Pb4PtIr3O14 (space group R-3m) by r2SCAN => G 94 GPa, Young's modulus (Y) 239 GPa
Ca5Pt3 (space group I4/mcm) by r2SCAN => G 20 GPa, Young's modulus (Y) 54 GPa
VCoB (space group Pnma) by PBEsol => G 155 GPa, Young's modulus (Y) 395 GPa
Si4Te5Se3 (space group I-4c2, #120) by r2SCAN => G 8 GPa, Young's modulus (Y) 20 GPa
Ti6ON (space group P-31c, #163) by r2SCAN => G 102 GPa, Young's modulus (Y) 255 GPa
Mn4VN5 (space group P6_3/mmc, #194) by r2SCAN => G 122 GPa, Young's modulus (Y) 309 GPa
CsZr3N4 (space group R-3m, #166) by r2SCAN+rVV10 => G 91 GPa, Young's modulus (Y) 229 GPa
Ba3(O2)4 (space group I4/mmm, #139) by r2SCAN => G 22 GPa, Young's modulus (Y) 58 GPa
PdSbAs (space group P2_13, #198) by r2SCAN => G 47 GPa, Young's modulus (Y) 123 GPa
Mg4TeSe3 (space group Pm-3m, #221) by r2SCAN+rVV10 => G 43 GPa, Young's modulus (Y) 106 GPa
GdMg11AlSi11O36 (space group Pm, #6) by r2SCAN => G 120 GPa, Young's modulus (Y) 304 GPa
Sn7O8 (space group P2_1/c, #14) by r2SCAN => G 25 GPa, Young's modulus (Y) 59 GPa
Th3Sb2Te (space group Immm, #71) by r2SCAN => G 28 GPa, Young's modulus (Y) 75 GPa
MoPt3 (space group C2/m) by r2SCAN => G 127 GPa, Young's modulus (Y) 332 GPa
Sc4Hf11NbN16 (space group P4/mmm, #123) by LDA => G 185 GPa, Young's modulus (Y) 457 GPa
Sc6Ni12Pt4Si7 (space group F-43m, #216) by r2SCAN => G 79 GPa, Young's modulus (Y) 206 GPa
LiSc6RhBr12 (space group R-3, #148) by r2SCAN => G 15 GPa, Young's modulus (Y) 38 GPa
AgBe2Au3O8 (space group P21/m) by r2SCAN+rVV10 => G 52 GPa, Young's modulus (Y) 139 GPa
MgCdSn2P4 (space group I-4) by r2SCAN+rVV10 => G 30 GPa, Young's modulus (Y) 78 GPa
Li2CoN (space group P2_1/c, #14) by r2SCAN => G 37 GPa, Young's modulus (Y) 93 GPa
Sc2SnO2 (space group I4/mmm, #139) by r2SCAN+rVV10 => G 36 GPa, Young's modulus (Y) 94 GPa
PbMgO3 (space group R3c, #161) by r2SCAN => G 73 GPa, Young's modulus (Y) 186 GPa
Tc2P (space group Pnma, #62) by r2SCAN => G 163 GPa, Young's modulus (Y) 407 GPa
MnFe3N5 (space group P3m1, #156) by r2SCAN => G 33 GPa, Young's modulus (Y) 89 GPa